Within HSE06, a neutral Al antisite on the N site (next to 6 Al) in GaAl₂N₃ in P3̄m1 (cell size N_atoms = 24) is found to have a computed gap between the highest occupied and lowest unoccupied levels of 0.000 eV.

Te incorporated on the Sb sublattice in InGaPSb in Pmm2 (12.5% Te doping) was studied in PBE, where its computed gap between the highest occupied and lowest unoccupied levels equals 0.000 eV.

Within HSE06, Zn substituting for Hg (site 4 of 4) in CdHg4Se4Te in Imm2 (1 in 12) is found to have a computed gap between the highest occupied and lowest unoccupied levels of 0.038 eV.

Pb4SnSe4Te in Cm was studied in PBEsol, where its computed gap between the highest occupied and lowest unoccupied levels equals 0.101 eV.

Within PBE0, a neutral Zr vacancy in Cs2ZrBr3I3 in R3m (36-atom cell) is found to have a computed gap between the highest occupied and lowest unoccupied levels of 2.181 eV, a M_tot per cell of 2 μB and a largest local spin magnetic moment μ_spin of 0.651 μB.

Within rev-vdW-DF2, a neutral Te vacancy (site 2 of 2) in W₂SSeTe₂ in P3m1 (cell size N_atoms = 24) is found to have a computed gap between the highest occupied and lowest unoccupied levels of 0.157 eV.

An As substitutional in trigonal Te (substituted fraction x = 1/27) was studied in RPBE, where its computed gap between the highest occupied and lowest unoccupied levels equals 0.000 eV.

C incorporated on the N sublattice (site 2 of 3) in YSc₄N₅ in R3̄m (substituted fraction x = 1/15) was studied in PBEsol, where its computed gap between the highest occupied and lowest unoccupied levels equals 0.000 eV.

Mo₄S₃Te₅ in P3m1 was studied in rev-vdW-DF2, where its computed gap between the highest occupied and lowest unoccupied levels equals 0.051 eV.

Se incorporated on the F sublattice in rutile NiF₂ in P4₂/mnm (-0.8% (001) epitaxial strain, dopant fraction 1/16) was studied in PBE0, where its computed gap between the highest occupied and lowest unoccupied levels equals 2.505 eV, its M_tot per cell equals 1 μB and its largest local spin magnetic moment μ_spin equals 1.754 μB.

Sn incorporated on the In sublattice in In₂PN in P4̄m2 (substituted fraction x = 1/16) was studied in PBE, where its computed gap between the highest occupied and lowest unoccupied levels equals 0.000 eV.

A neutral S vacancy (site 2 of 6) in InSb₃S₆ in Cm (cell size N_atoms = 30) was studied in PBE+D4, where its computed gap between the highest occupied and lowest unoccupied levels equals 0.067 eV.